Computed values

| crystal | system | functional | remark | result |
|---|---|---|---|---|
| SiCl₄ over W(110) half covered by a (2×1) O adlayer in threefold hollows | coverage 0.88 per nm², intact | vdW-DF2 | not checked against measurements; at best metastable, as a reacted form is lower in r2SCAN+rVV10 | ΔE_ads (negative means binding) -0.41 eV |
| SiMe3(NH2) adsorbed on α-cristobalite SiO2(101) with 4.9 single silanols per nm² | coverage 0.61 per nm², intact | HSE06-D3//r²SCAN+rVV10 | the same calculation in r2SCAN+rVV10 missed its lab check | ΔE_ads (negative means binding) -0.93 eV |
| C₂H₆–TiSi₂(131) adsorption system (Strukturbericht C54 substrate, Si/Ti termination, Miller indices in the a < b < c setting) | - | optB88-vdW//rev-vdW-DF2 | the same calculation in rev-vdW-DF2 missed its lab check | binding energy to the surface (negative if bound) -0.61 eV; E_f (vs. CH₄(g), H₂(g)) 0.10 eV |
| AlMe2Cl adsorbed on bare monoclinic HfO2(001) | coverage 0.95 per nm², intact | RPA@PBEsol//r²SCAN+rVV10 | not checked against measurements; counts from the monomer, though the vapour can be largely dimers; the surface is metastable, as it has a lower form; a bond of the surface opens | ΔE_ads (negative means binding) -3.19 eV |
| CoCp(CO)2 adsorbed on Ge(100)-(2×1), with one Cl on each dimer atom | coverage 0.78 per nm², intact | r²SCAN+rVV10 | not checked against measurements | ΔE_ads (negative means binding) -0.48 eV |
| MeSH adsorbed on Mo(110), with half a layer of O in threefold hollows (2×1) | coverage 0.89 per nm², intact | vdW-DF2 | not checked against measurements; at best metastable, as a reacted form is lower in r2SCAN+rVV10 | ΔE_ads (negative means binding) -0.76 eV |
| SiCl₂I₂ adsorbed on the (101̄2) facet of NbSi₂ with Si as the terminating layer | - | RPBE//rev-vdW-DF2 | the same calculation in rev-vdW-DF2 missed its lab check | binding energy to the surface (negative if bound) 0.33 eV; formation energy relative to HCl(g), SiH₄(g), HI(g) and H₂(g) -2.17 eV |
| AsH₃ adsorbed on the clean m-ZrO₂(1̄11) surface | coverage 0.75 per nm², intact | RPBE-D3//r²SCAN+rVV10 | not checked against measurements | ΔE_ads (negative means binding) -0.52 eV |
| HCN adsorbate on the Hf/N-terminated HfN(100) facet | - | RPBE//rev-vdW-DF2 | the same calculation in rev-vdW-DF2 missed its lab check; the program warned about an electronic state | binding energy to the surface (negative if bound) -1.29 eV; formation energy taking CH₄(g), NH₃(g) and H₂(g) as reference states 1.91 eV |
| B₂H₆/amorphous InGaZnO₄ adsorption system with a bare substrate | coverage 0.86 per nm², intact | HSE06-D3//r²SCAN+rVV10 | not checked against measurements; one small patch, and a learned potential made the glass; at best metastable, as a reacted form is lower in r2SCAN+rVV10 | ΔE_ads (negative means binding) -0.75 eV |
| Ti(OiPr)4 adsorbed on bare rutile SnO2(110) | coverage 0.58 per nm², intact | r²SCAN+rVV10 | not checked against measurements; depends on the slab's thickness | ΔE_ads (negative means binding) -3.42 eV |
| SiH3(NMe2) adsorbed on Si(100)-(2×1), with one F on each dimer atom | coverage 0.85 per nm², intact | ωB97M-V//r²SCAN+rVV10 | not checked against measurements; at best metastable, as a reacted form is lower in r2SCAN+rVV10 | ΔE_ads (negative means binding) -0.53 eV |